Computed values

orthorhombic Mo2Ir5Pt (Amm2, #38) / DFT-LDA (remark: doubtful: it includes the strain energy of another functional's geometry) / mixing enthalpy with respect to P63/mmc MoIr3 and P63/mmc MoPt3 28.82 meV atom⁻¹
monoclinic Mo2Ir3Pt3 (Pm, #6) / DFT-LDA (remark: doubtful: it includes the strain energy of another functional's geometry) / mixing enthalpy with respect to P63/mmc MoIr3 and P63/mmc MoPt3 68.71 meV atom⁻¹